First-principles data

When the reaction O-H* + RuCp2 → O-Ru(C5H5)* + CpH (RuCp2 = bis(cyclopentadienyl)ruthenium) at a full inhibitor layer of butylphosphonic acid (bound by BuPO3H2 + OH* → PC4H10O3* + H2O; 3.4 per nm²), less one molecule per cell, on OH-terminated amorphous SiO₂ (4.1 OH nm⁻²) (1.45 nm² supercell, gas pressure 10 Pa) is calculated with transition-state theory on rev-vdW-DF2//r2SCAN+rVV10 (remark: not checked against measurements; an unconfirmed saddle; one patch of a glass that a learned potential made; the separated products may be too high; the slab has a lower form; with estimated vibrations), the log10(net TOF / s⁻¹) at 150 °C, without competing reactions is -19.4, the log10(net TOF / s⁻¹) at 250 °C, without competing reactions is -15.6 and the log10(net TOF / s⁻¹) at 350 °C, without competing reactions is -13.2.